We ran DFT (r2SCAN) on the point defect Pb_{Sn} in Cr1 Se4 Sn1 Zn1 in Imma (1 in every 4 substituted) and found that its lattice parameter along the a axis is 7.770 angstrom, its lattice constant b is 7.739 angstrom, its unit-cell parameter c is 10.97 angstrom, its avg. dopant–NN distance (6 neighbors) is 2.913 angstrom and its change in cell volume per atom is 1.117 %.